α-quartz SiO2 in P3221, F on O's site next to P on Si's site, charge +1, spin 1/2, about C1 symmetry, nucleus: P with 3 O at 1.53 to 1.55 Å, part of the defect and with the most spin; PBEsol on HSE06 geometries (remark: this charge is never the stable one; the isotropic part lacks core polarization; in a test radical the isotropic part was over 25% off the all-electron value); A_iso(³¹P): 2761 MHz; b(³¹P) (A∥ = a + 2b): 162 MHz